r²SCAN+rVV10 predicts that Hf(NO3)4 adsorbed on a full inhibitor layer of aniline (bound by aniline → C6H6N* + ½ H2; 5.4 per nm²) on bare Cu(111) slab (lateral cell area: 1.48 nm²) (remark: not checked against measurements) has an E$_{ads}$ of the molecule (negative = bound) of -0.49 eV. r²SCAN+rVV10 gives butanethiol adsorbed on bare Rh(111) slab (lateral cell area: 0.99 nm²) (remark: r2SCAN+rVV10's magnetism here may be an artefact) an E$_{ads}$ of the molecule (negative = bound) of -1.96 eV. ωB97M-V//r²SCAN+rVV10 gives diethyl disulfide adsorbed on non-crystalline Al$_{2}$O$_{3}$ with 7.2 surface OH groups per square nanometer (lateral cell area: 1.11 nm²) (remark: not checked against measurements; one patch of a glass that a learned potential made; the slab has a lower form) an E$_{ads}$ of the molecule (negative = bound) of -1.15 eV. rev-vdW-DF2//r²SCAN+rVV10 gives Mo(CO)6 adsorbed on a full inhibitor layer of butanethiol (bound by BuSH → C4H9S* + ½ H2; 5.9 per nm²) on bare Mo(110) slab (lateral cell area: 1.54 nm²) (remark: not checked against measurements) an E$_{ads}$ of the molecule (negative = bound) of -0.31 eV. RPBE//r²SCAN+rVV10 predicts that methanesulfonic acid adsorbed on bare Ru(0001) slab (lateral cell area: 1.01 nm²) (remark: not checked against measurements; a lower, reacted state exists) has an E$_{ads}$ of the molecule (negative = bound) of 0.19 eV. r²SCAN+rVV10 predicts that HfCl4 adsorbed on a full inhibitor layer of aniline (bound by aniline → C6H6N* + H*; 2.7 per nm²), less one molecule per cell, on unpassivated (010)-oriented NiSi (Pnma axes, with b the smallest lattice constant) (lateral cell area: 1.13 nm²) (remark: not checked against measurements; the slab has a lower form) has an E$_{ads}$ of the molecule (negative = bound) of -1.37 eV. rev-vdW-DF2//r²SCAN+rVV10 predicts that NH3 adsorbed on a full inhibitor layer of bis(dimethylamino)dimethylsilane (bound by SiMe2(NMe2)2 + H* → SiC4H12N* + C2H7N; 2.1 per nm²) on non-crystalline SiO$_{2}$ with 4.1 surface OH groups per square nanometer (lateral cell area: 1.45 nm²) (remark: r2SCAN+rVV10 missed its lab check on layers' densities and losses; one patch of a glass that a learned potential made; the slab has a lower form) has an E$_{ads}$ of the molecule (negative = bound) of -0.31 eV. r²SCAN+rVV10 predicts that bis(ethylcyclopentadienyl)ruthenium adsorbed on a full inhibitor layer of butylphosphonic acid (bound by BuPO3H2 → PC4H10O3* + ½ H2; 5.4 per nm²), less one molecule per cell, on bare W(110) slab (lateral cell area: 1.48 nm²) (remark: not checked against measurements; the reference layer relaxed to a lower form) has an E$_{ads}$ of the molecule (negative = bound) of -0.57 eV. rev-vdW-DF2//r²SCAN+rVV10 predicts that MoCl5 adsorbed on a full inhibitor layer of aniline (bound by aniline + OH* → C6H6N* + H2O; 3.9 per nm²), less one molecule per cell, on non-crystalline Ta$_{2}$O$_{5}$ with 4.7 surface OH groups per square nanometer (lateral cell area: 1.27 nm²) (remark: not checked against measurements; one patch of a glass that a learned potential made; the adsorbed precursor is ionized, so this holds only at about one per cell; the slab has a lower form) has an E$_{ads}$ of the molecule (negative = bound) of -0.83 eV. HSE06-D3(BJ)//r²SCAN+rVV10 gives pyridine adsorbed on amorphous TiO2 with 4.1 OH per nm² (1.46 nm² cell) (remark: not checked against measurements; one patch of a glass that a learned potential made) an E$_{ads}$ of the molecule (negative = bound) of -1.44 eV. ωB97M-V//r²SCAN+rVV10 predicts that MoO2Cl2 adsorbed on a full inhibitor layer of butanoic acid (bound by nPrCOOH + NH2* → C4H7O2* + NH3; 4.3 per nm²), less one molecule per cell, on a-Si$_{3}$N$_{4}$ with 4.3 NH$_{2}$/nm² and 4.3 NH/nm² (lateral cell area: 1.16 nm²) (remark: not checked against measurements; one patch of a glass that a learned potential made; the slab has a lower form) has an E$_{ads}$ of the molecule (negative = bound) of -0.88 eV. rev-vdW-DF2//r²SCAN+rVV10 predicts that B2H6 adsorbed on p(2×2) asymmetric-dimer structure of clean Ge(100) (lateral cell area: 1.28 nm²) (remark: this method missed its lab check on desorption) has an E$_{ads}$ of the molecule (negative = bound) of -0.32 eV. HSE06-D3(BJ)//r²SCAN+rVV10 gives MoO2Cl2 adsorbed on hydroxylated (0001) surface of wurtzite ZnO with 5.6 bridging OH groups per nm² (lateral cell area: 1.08 nm²) (remark: not checked against measurements; includes a rearrangement of the surface; the polar slab has an unscreened field) an E$_{ads}$ of the molecule (negative = bound) of -3.88 eV. optB88-vdW//r²SCAN+rVV10 gives HfI4 adsorbed on model native oxide of Mo: a-MoO$_{3}$, 4.1 OH nm⁻² (lateral cell area: 1.46 nm²) (remark: not checked against measurements; includes a rearrangement of the surface; one patch of a glass that a learned potential made) an E$_{ads}$ of the molecule (negative = bound) of -1.52 eV. r²SCAN+rVV10 predicts that bis(ethylcyclopentadienyl)ruthenium adsorbed on a full inhibitor layer of pivalic acid (bound by tBuCOOH → C5H9O2* + ½ H2; 3.9 per nm²), less one molecule per cell, on bare TiN(100) slab (lateral cell area: 1.78 nm²) (remark: not checked against measurements; its electronic state is in doubt) has an E$_{ads}$ of the molecule (negative = bound) of -0.62 eV. r²SCAN+rVV10 predicts that bis(2,4-dimethylpentadienyl)ruthenium adsorbed on m-ZrO$_{2}$(-111) hydroxylated with 4.5 bridging OH nm⁻² (lateral cell area: 1.33 nm²) (remark: not checked against measurements) has an E$_{ads}$ of the molecule (negative = bound) of -1.11 eV. HSE06-D3(BJ)//r²SCAN+rVV10 predicts that (cyclopentadienyl)tris(dimethylamido)hafnium adsorbed on a full inhibitor layer of butylamine (bound by BuNH2 + OH* → C4H10N* + H2O; 4.2 per nm²), less one molecule per cell, on non-crystalline HfO$_{2}$ with 6.7 surface OH groups per square nanometer (lateral cell area: 1.19 nm²) (remark: not checked against measurements; one patch of a glass that a learned potential made) has an E$_{ads}$ of the molecule (negative = bound) of -0.85 eV. RPBE//r²SCAN+rVV10 predicts that tricarbonyl(2,3-dimethylbutadiene)ruthenium adsorbed on clean C54-TiSi$_{2}$(001) (lateral cell area: 1.57 nm²) (remark: not checked against measurements; the slab has a lower form) has an E$_{ads}$ of the molecule (negative = bound) of -0.58 eV. optB88-vdW//r²SCAN+rVV10 gives H2 adsorbed on AlN(0001) with 0.75 ML NH$_{2}$ and 0.25 ML NH$_{3}$ on the surface Al atoms, after the reaction N-H* + MoO$_{2}$Cl$_{2}$ → N-MoO$_{2}$Cl* + HCl (lateral cell area: 1.00 nm²) (remark: not checked against measurements; the polar slab has an unscreened field; the precursor's own reaction is doubtful; the reference surface relaxed to a lower form) an E$_{ads}$ of the molecule (negative = bound) of -0.12 eV.